Formula; Symmetry; Case; expt.; Theory; Remark; Result
Br3HgLi; Pnma; -; -; the Bethe-Salpeter equation (on r2SCAN's bands); -; "E_b^BSE (lowest singlet exciton) 0.681 eV; splitting between the lowest singlet and the lowest bright exciton 0.000 meV; energy difference ΔE between the first non-dark singlet state and the lowest singlet state 0.000 meV; total oscillator strength per unit volume of the lowest-energy bright exciton 0.28 per nm³; oscillator strength of the first bright exciton along its strongest polarization direction 0.8 per nm³; E(S_1) − E(T_1) 285.5 meV"
PdAg3; I4/mmm; -; -; Meep, on r2SCAN; -; "wire-grid ER (365 nm) 18.6 dB; transmittance of the wire-grid polarizer at 365 nm 63 %"
Ca3Ga2Ge4O14; P321; temperature: 300; -; Boltzmann equation in PET-MAD, on a structure that the potential relaxed and DFT didn't; -; "average lattice thermal conductivity at 300 K from the Boltzmann transport equation with a machine-learned potential 1.32 W/mK; lattice thermal conductivity along the most conductive direction at 300 K from the Boltzmann transport equation with a machine-learned potential 1.75 W/mK; min. principal κ_L (300 K, BTE, MLIP) 1.11 W/mK; κ_L anisotropy (max/min) at 300 K from the phonon BTE with an ML potential 1.59; κ_L,avg (300 K, isotopically pure, BTE, MLIP) 1.34 W/mK; average phonon linewidth-to-frequency ratio at 300 K from the Boltzmann transport equation with a machine-learned interatomic potential 5.57 %"
V3MoO6; R3; -; -; HSE06, on the structure from r2SCAN+U, of the electrons alone, at long wavelengths; -; "birefringence Δn 0.087; refractive index 2.580"
Y2Zn3; Cmcm; -; -; r2SCAN; -; "RMS Fermi velocity v_F,rms 4.36 10⁵ m/s; plasma frequency ω_p along a 4.91 eV; plasma energy along the b direction 2.66 eV; intraband plasma frequency for c-axis polarisation 3.88 eV"
Cd3Li8; R-3m; -; -; r2SCAN with the coupling to phonons; -; Sommerfeld constant from r2SCAN with any spin-orbit coupling correction included 17.57 mJ/(mol K²)
IrO3; R-3c; (10-14) surface; -; r2SCAN; -; work function 6.99 eV
Hf3N4Sr; R-3m; -; -; r2SCAN, from the optical spectrum; -; intraband plasma frequency 5.03 eV
AsAuNa2; Cmcm; -; -; r2SCAN; -; E_f -0.60 eV per atom
KO6ScSi2; C2/c; -; -; r2SCAN; -; volume 12.1 Å³/atom
Al2ErO6Y; Pmc21; -; -; a fit to the RPA's screening (on r2SCAN's bands); -; screening parameter 1.49 Å⁻¹
double perovskite AgAsCl6Cs2; -; -; -; r2SCAN+rVV10, without spin-orbit coupling, over all directions; -; electron effective mass 0.36 m₀
YAgSb2; P4/nmm; (102) surface; -; r2SCAN; -; surface energy γ 0.70 J m-2
Sr7Pb3N2; Cmmm; -; -; r2SCAN; -; E_f -0.79 eV per atom
NbMoS4; Pm; -; -; r2SCAN; -; "r2SCAN square-wire resistivity ρ (w = 8 nm, T = 300 K, any SOC correction included) 126.9 μΩ cm; τ_Drude (300 K, r2SCAN, SOC-corrected where applicable) 5.7 fs; electrical resistivity due to phonon scattering at 77 K in the Ziman approximation, using r2SCAN with any correction for spin-orbit interaction 31.06 μΩ cm; ħω_p (r2SCAN, incl. any SOC correction) 1.97 eV; (1/ρ)(dρ/dT) of the phonon-limited resistivity at 300 K in r2SCAN with any SOC correction 0.373 % per K; electrical resistivity anisotropy ratio (max/min) 76.79"
chalcopyrite CuGaTe2; I-42d; -; -; HSE06+D3; -; net spin moment 0.00 μB/atom
BiRuTe; P21/c; -; -; r2SCAN+rVV10; -; "r2SCAN phonon thermal conductivity in the a direction at 300 K from Boltzmann transport theory 11.97 W/mK; r2SCAN lattice thermal conductivity κ_L in the b direction at 300 K from the phonon Boltzmann equation 12.04 W/mK; c-axis lattice thermal conductivity at 300 K from the Boltzmann transport equation with r2SCAN 12.34 W/mK; Λ_50 at 300 K (phonon BTE, r2SCAN) 133.8 nm; isotope-pure κ_ph at T = 300 K, averaged over directions (BTE, r2SCAN) 12.17 W/mK; r2SCAN BTE 4ph share of heat-carrying phonon scattering at T = 300 K 2.0 %"
MgZnPN3; Cc; -; -; r2SCAN+rVV10; -; "orientation-averaged dn/dp -1.72 10⁻³ per GPa; largest stress-optical coefficient 4.60 per TPa; maximum acousto-optic figure of merit M_2 for longitudinal waves 1.12 10⁻¹⁵ s³/kg; maximum Brillouin figure of merit n⁷p²/(ρv) 7.7 10⁻⁹ m² s/kg"
CdOPPr; R-3m; -; -; HSE06; 4f levels left out; theoretical VBM–CBM gap 2.02 eV
O12Ti3W2; Pbcn; -; -; HSE06; -; volume 16.4 Å³/atom
AlCu2InS4; I-4; -; -; a thermal average over PBEsol's bands (fitted to HSE06's, with spin-orbit coupling); -; conductivity effective mass of holes from the HSE06 band structure 1.640 m₀
OZn2Zr3; P4132; (100) facet; -; r2SCAN; -; work function 3.62 eV
GeIn2N4Zn; I-42m; -; -; derived from AMSET without the carriers' screening of phonons (r2SCAN's bands fitted to HSE06's, with spin-orbit coupling), and from the phonons' Boltzmann equation (r2SCAN+rVV10); -; dimensionless figure of merit at 600 K, optimized over hole concentration, with the phonon thermal conductivity scaled from 300 K 0.060
NTa2; P-31m; -; NTa2 (phase not stated): bulk modulus 360 GPa; r2SCAN, Reuss's bound at 300 K; -; B_R (300 K, r2SCAN) 293.6 GPa